First-principles data

Task: estimate the PBEsol result for an isolated W adatom on Cu(111) under 1.5% biaxial compressive strain (remark: the same calculation in r2SCAN+rVV10 missed its lab check on metal adatoms).
Answer: adatom adsorption energy E_ads (gas-phase atom as zero, negative if bound) -3.553 eV

Task: estimate the RPBE result for a single Ru adatom on the W_0.75In_0.25 top layer of W(110) (remark: the same calculation in r2SCAN+rVV10 missed its lab check on metal adatoms; the added element's arrangement is assumed).
Answer: adatom adsorption energy E_ads (gas-phase atom as zero, negative if bound) -5.654 eV

Q: What does RPBE give for a B adatom on Mo(110) (remark: not checked against measurements)?
A: The adatom adsorption energy E_ads (gas-phase atom as zero, negative if bound) is -5.814 eV.

Task: estimate the RPBE result for isolated Ir_ad on Ru(0001) (biaxial tension, ε = 3%) (remark: the same calculation in r2SCAN+rVV10 missed its lab check on metal adatoms).
Answer: adatom adsorption energy E_ads (gas-phase atom as zero, negative if bound) -5.749 eV

Q: What does PBEsol give for a single Mo adatom on the Ta_0.75Sn_0.25 top layer of Ta(110) (remark: the same calculation in r2SCAN+rVV10 missed its lab check on metal adatoms; the added element's arrangement is assumed)?
A: The adatom adsorption energy E_ads (gas-phase atom as zero, negative if bound) is -5.193 eV.